First-principles data

## strontium dioxide (001) (space group P1)
r2SCAN results
remark: may be polar
surface energy per unit area: 0.46 J/m²

## RuSnBaO<sub>5</sub> (space group Pbam)
r2SCAN results
theoretical lowest direct bandgap: 0.52 eV

## V<sub>2</sub>TiO<sub>4</sub> (space group Fd-3m)
r²SCAN+U results
net magnetization per magnetic atom after relaxation of the spin directions: 0.00 Bohr magnetons

## ReTi (221) (space group Pm-3m)
r2SCAN results
surface energy per unit area: 3.14 J/m²

## MgZrCo4 (space group F-43m)
PBEsol results
bulk modulus B<sub>0</sub>: 170 GPa

## LiMgMoN3 (space group Cc)
HSE06 results
theoretical band gap: 3.11 eV

## ReSiO<sub>4</sub> (space group C2/m)
HSE06 results
theoretical band gap: 1.99 eV

## cotunnite-type calcium difluoride
the RPA on two polymorphs results
change in the energy above the starting phase on going from DFT to RPA: 0.0 meV/atom
RPA relative energy (starting structure as zero): 0.0 meV/atom

## RuMg (space group P4/nmm)
r2SCAN results
volumetric mass density: 6.31 g/cm³
ΔE vs. competing phases: 102 meV/atom
cohesion energy: 4.02 eV per atom
DOS(E<sub>F</sub>): 0.60 per eV per atom

## Nb<sub>3</sub>SrNaTe<sub>3</sub>O<sub>18</sub> (space group P-3m1)
r2SCAN results
bulk modulus B<sub>0</sub>: 105 GPa

## tungsten(V) oxytrichloride (space group P-42<sub>1</sub>m)
r²SCAN+U+rVV10 results
enthalpy of formation: -1.35 eV per atom
lab value: WOCl3 (phase not stated): formation enthalpy -694.1 kJ/mol, or -1.439 eV/atom (single crystal)

## NiFeHfO5 (space group P-1)
r²SCAN+U results
enthalpy of formation: -2.19 eV per atom